Sc3HfSn2C2 [P3m1], (11-20) surface, 6.7 Å film by HSE (remark: doubtful: it includes the strain energy of another functional's geometry) => surface energy 1.76 J/m²
(110)-oriented tetragonal Mg5Ag4Zn surface [P4/mmm], 9.4 Å film by HSE (remark: doubtful: it includes the strain energy of another functional's geometry) => surface energy 0.84 J/m²
(100)-oriented tetragonal SrMg2AuGa surface [I4mm], 4.4 Å film by HSE (remark: doubtful: it includes the strain energy of another functional's geometry) => surface energy 0.80 J/m²
(100)-oriented tetragonal BaAgGaGe2 surface [I-4m2], 6.9 Å film by DFT-LDA => surface energy 0.88 J/m²
(010)-oriented monoclinic TaRuSi surface [P21/m], 7.4 Å film by HSE (remark: doubtful: it includes the strain energy of another functional's geometry) => surface energy 2.98 J/m²
(101)-oriented tetragonal Ti4GeSi surface [P4/mcc], 9.6 Å film by N12 (remark: doubtful: it includes the strain energy of another functional's geometry) => surface energy 2.33 J/m²
Ca3HfZr2N6 [C2/m], (100) surface, 21.1 Å film by PET-OMat-S (machine-learned potential) => surface energy 0.92 J/m²
(100)-oriented tetragonal Fr2TaOCl5 surface [I4mm], 10.6 Å film by HSE => surface energy 0.08 J/m²
(110)-oriented rock-salt indium arsenide surface, 8.0 Å film by vdW-DF-cx (remark: doubtful: it includes the strain energy of another functional's geometry) => surface energy 0.71 J/m² [experiment: InAs (F-43m): surface energy 0.43 J/m² (single crystal, (110) face, indentation)]
Ca8PtIn2 [C2/m], (001) surface, 20.2 Å film by r²SCAN+SOC (remark: doubtful: it includes the strain energy of another functional's geometry) => surface energy 0.75 J/m²
(001)-oriented monoclinic UCrO4 surface [P21/c], 10.7 Å film by r²SCAN (remark: doubtful: it includes the strain energy of another functional's geometry) => surface energy 1.17 J/m²
Sc5As4Se [I4/m], (110) surface, 6.0 Å film by HSE (remark: doubtful: it includes the strain energy of another functional's geometry) => surface energy 1.24 J/m²
GeSi3C [R-3m], (11-20) surface, 3.6 Å film by HSE (remark: doubtful: it includes the strain energy of another functional's geometry) => surface energy 0.93 J/m²
(001)-oriented tetragonal Sr2TcO4 surface [I4/mmm], 12.8 Å film by GGA-PBEsol => surface energy 0.79 J/m²
(10-10)-oriented hexagonal NbV2 surface [P63/mmc], 8.7 Å film by HSE (remark: doubtful: it includes the strain energy of another functional's geometry) => surface energy 2.83 J/m²
(110)-oriented cubic AuSb surface [Fm-3m], 8.0 Å film by BEEF-vdW => surface energy 0.53 J/m²
RhCu8 [I4/mmm], (110) surface, 21.5 Å film by GGA-PBEsol => surface energy 1.86 J/m²
(110)-oriented tetragonal Zr4CN3 surface [P4/mmm], 11.5 Å film by GGA-PBEsol => surface energy 1.67 J/m²
Tl2ZrF6 [P-3m1], (10-10) surface, 15.8 Å film by vdW-DF3-opt2 (remark: doubtful: it includes the strain energy of another functional's geometry) => surface energy 0.22 J/m²
(110)-oriented monoclinic Ca2Cr3O8 surface [C2/m], 15.3 Å film by PET-OMat-S (machine-learned potential) => surface energy 0.75 J/m²
AlB2-type ZrB2 [P6/mmm], (10-11) surface, 10.8 Å film by optB88-vdW (remark: doubtful: it includes the strain energy of another functional's geometry) => surface energy 3.05 J/m²
(111)-oriented Cu3Au-type MgPt3 surface, 4.5 Å film by SCAN+rVV10 (remark: doubtful: it includes the strain energy of another functional's geometry) => surface energy 2.03 J/m²
(10-10)-oriented trigonal Mn2Rh3Sb surface [P-3m1], 11.3 Å film by r²SCAN => surface energy 1.76 J/m²
CsLaTe2 [R3m], (11-20) surface, 9.3 Å film by r²SCAN+SOC (remark: doubtful: it includes the strain energy of another functional's geometry) => surface energy 0.41 J/m²